First-principles data

Within r2SCAN meta-GGA, an O atom (bonded to 1 In and 2 Ga; 3.89 Å from the defect) at an O vacancy holding one H (charge -1; as H on metal; the missing O was bonded to 1 In, 1 Ga and 2 Zn; nearest metals Zn at 1.6 Å, Zn at 1.9 Å, Ga at 2.2 Å, In at 2.6 Å and Ga at 3.0 Å) in InGaZnO$_{4}$ quenched into the amorphous state at 3 K ps⁻¹ (remark: not checked against measurements; a learned potential made the glass; metals trap two of the electrons, and in HSE06 such forms are almost never as stable as charge +1; without the cell's charged background, about 0.2 eV higher per unit of positive charge; with the core hole its sign may differ) is found to have an initial-state contribution to the O 1s binding energy shift from the average over O atoms in the defect-free film of -0.52 eV and a defect-induced initial-state shift in the O 1s binding energy of the same atom of -0.27 eV.
Within r2SCAN on r2SCAN+rVV10 geometries, a surface O atom (bonded to H and Si, and to B of the adsorbate; 0.3 Å below the adsorbate-free surface's top heavy atom) beside intact adsorbed BCl3 on SiO$_{2}$ (amorphous, dried, strained and exposed Si, free OH: 1.4/nm²) (surface concentration Γ = 0.69 nm⁻²) (remark: one small patch, and a learned potential made the glass; the surface is metastable, as it has a lower form; at best metastable, as a reacted form is lower) is found to have a ground-state Bader charge of O of -1.52 e and an O Bader charge (core-hole state, incl. hole charge) of -0.95 e.